{"compound": "NbW3", "space_group": "Immm", "system": "at 4 GPa", "method": "HISS", "calculated bandgap [eV]": 0.0}
{"compound": "monoclinic InAlGa2P3As", "space_group": "No. 6", "method": "DD-r²SCANH", "calculated bandgap [eV]": 2.1}
{"compound": "monoclinic Ag2CdGeTe2Se2", "space_group": "No. 5", "method": "PBE0", "calculated bandgap [eV]": 1.3}
{"compound": "orthorhombic Cs2Li2MgZnS4", "space_group": "No. 21", "method": "PBE0", "calculated bandgap [eV]": 4.8}